DFT results

Al-O cleavage by aqueous HO$_2$⁻ (O-O bond preserved) in an Al(OH)$_2$(H$_2$O)-OAl(OH)$_2$(H$_2$O) cluster representing Al$_2$O$_3$, pathway with the entering group first bound to the metal, at 1 M etchant with 3 more explicit waters / B3LYP-D4/C-PCM (remark: this method missed its lab check; the metal has fewer neighbors than in many solids, so may react far more easily than its film; the metal may hold too few waters; ωB97M-V's barriers on metals are below measured ones; forms with a further bridge, which can be much lower, were left out) / G(top) − G(bottom) at 25 °C for the two points that set the ωB97M-V barrier: 44.4 kJ/mol
breaking of the Ga-P bond in a cluster model of GaP, Ga(OH)$_2$(H$_2$O)-PH$_2$, on reaction with HF in the aqueous phase, 3 additional explicit water molecules, 1 M etchant, direct pathway without adduct formation / B3LYP-D4/C-PCM (remark: this method missed its lab check; the metal has fewer neighbors than in many solids, so may react far more easily than its film; the metal may hold too few waters; ωB97M-V's barriers on metals are below measured ones) / G(top) − G(bottom) at 25 °C for the two points that set the ωB97M-V barrier: 70.1 kJ/mol
Hf–O bond cleavage in the hafnium silicate cluster model Hf(OSiH$_3$)$_2$(OH)–OSiH$_3$ by HF with H$_3$O⁺ in aqueous solution, pathway with the new ligand coordinating to the metal first, 3 additional explicit waters, preformed etchant complex at 1 mol/L / B3LYP-D4/C-PCM (remark: this method missed its lab check; the metal has fewer neighbors than in many solids, so may react far more easily than its film; the metal may hold too few waters; ωB97M-V's barriers on metals are below measured ones; forms with a further bridge, which can be much lower, were left out) / G(top) − G(bottom) at 25 °C for the two points that set the ωB97M-V barrier: 43.2 kJ/mol
NH$_3$-assisted hydrolysis of the Si–O bond in the SiO$_2$ cluster model Si(OSiH$_3$)(OH)F-OSiH$_3$ in aqueous solution, microsolvated by 3 extra waters, 1 mol/L etchant, associative route / B3LYP-D4/C-PCM (remark: this method missed its lab check) / G(top) − G(bottom) at 25 °C for the two points that set the ωB97M-V barrier: 50.5 kJ/mol
aqueous-phase scission of the silicon–germanium bond in Si(GeH$_3$)(OH)$_2$-GeH$_3$ (a molecular model for SiGe) by the HF$_2$⁻ ion, 1 additional explicit water molecule(s), etchant 1 mol/L, associative pathway / B3LYP-D4/C-PCM (remark: this method missed its lab check; with so few waters the barrier may be far off; ωB97M-V's barriers for Ge and SiGe are far above those from measured etch rates) / G(top) − G(bottom) at 25 °C for the two points that set the ωB97M-V barrier: 56.2 kJ/mol
the aqueous cleavage of the Ta-N bond of TaO(OH)2-NHTaO(OH)2 (a cluster model of the oxidised surface of a nitride of Ta) by acid hydrolysis with H3O⁺, 3 further explicit waters, etchant at 1 mol/L, hydrolysis / B3LYP-D4/C-PCM (remark: this method missed its lab check; the metal has fewer neighbors than in many solids, so may react far more easily than its film; the metal may hold too few waters; ωB97M-V's barriers on metals are below measured ones; forms with a further bridge, which can be much lower, were left out) / G(top) − G(bottom) at 25 °C for the two points that set the ωB97M-V barrier: 45.8 kJ/mol
aqueous cleavage of the Ge-O bond of Ge(GeH3)2(OH)-OGeH3 (a cluster model of germanium's native oxide) by F⁻, microsolvated by 3 extra waters, 1 mol/L etchant, associative route / B3LYP-D4/C-PCM (remark: this method missed its lab check) / G(top) − G(bottom) at 25 °C for the two points that set the ωB97M-V barrier: 75.4 kJ/mol
the aqueous cleavage of the Ge-Si bond of Ge(OH)3-SiH3 (a cluster model of SiGe) by HF2⁻ with NH4⁺, 3 further explicit waters, etchant at 1 mol/L, its parts already together, associative path / B3LYP-D4/C-PCM (remark: this method missed its lab check; ωB97M-V's barriers for Ge and SiGe are far above those from measured etch rates) / G(top) − G(bottom) at 25 °C for the two points that set the ωB97M-V barrier: 176.6 kJ/mol